Computed values

gaseous GaMe(NMe2), name: (dimethylamido)(methyl)gallium / G0W0@ωB97X-D3(BJ)//ωB97X-D3(BJ) (remark: not checked against measurements) / electron binding energy of occupied level 7, numbered downward from the highest with degenerate levels taken together 13.3 eV / electron binding energy of occupied level 8, numbered downward from the highest with degenerate levels taken together 13.7 eV / electron binding energy of occupied level 9, numbered downward from the highest with degenerate levels taken together 14.0 eV / electron binding energy of occupied level 10, numbered downward from the highest with degenerate levels taken together 14.9 eV / electron binding energy of occupied level 11, numbered downward from the highest with degenerate levels taken together 15.3 eV / electron binding energy of occupied level 12, numbered downward from the highest with degenerate levels taken together 16.0 eV